Simulation summary

- (11-20) BaAg2 surface (space group P6/mmm), film 14.4 angstroms in thickness: PBEsol surface energy per unit area 0.70 J m-2
- (010) SrScAgTe3 surface (space group P2_1/m), film 8.5 angstroms in thickness: PBEsol surface energy per unit area 0.58 J m-2
- (11-20) CaHgO2 surface (space group P6_3/mmc), film 7.1 angstroms in thickness: LDA (remark: doubtful: it includes the strain energy of another functional's geometry) surface energy per unit area 0.74 J m-2
- (001) CuI2Br surface (space group P2_1/m), film 10.3 angstroms in thickness: PBEsol surface energy per unit area 0.18 J m-2
- CoCu2Al4 (space group Cm), (010) surface, 4.1 Å film: PBEsol surface energy per unit area 1.72 J m-2
- Pd7AlGe2 (space group I4/mmm), (100) surface, 8.0 Å film: HISS (remark: doubtful: it includes the strain energy of another functional's geometry) surface energy per unit area 1.25 J m-2
- (101) HfV2Ga4 surface (space group I4/mmm), film 16.0 angstroms in thickness: HSEsol (remark: doubtful: it includes the strain energy of another functional's geometry) surface energy per unit area 1.86 J m-2
- Sr5CaZn6 (space group Cmmm), (100) surface, 8.0 Å film: PBEsol surface energy per unit area 0.65 J m-2
- CdZn4Se4Te (space group I-4m2), (100) surface, 8.2 Å film: r2SCAN surface energy per unit area 0.36 J m-2
- (110) MgInSnBi surface (space group P4mm), film 14.6 angstroms in thickness: PET-MAD-S 1.6 (machine-learned potential) surface energy per unit area 0.36 J m-2
- IrPt8 (space group I4/mmm), (110) surface, 5.9 Å film: MACE-MPA-0 (machine-learned potential) surface energy per unit area 1.89 J m-2
- TiAl3N4 (space group I4/mmm), (100) surface, 10.3 Å film: r2SCAN surface energy per unit area 1.48 J m-2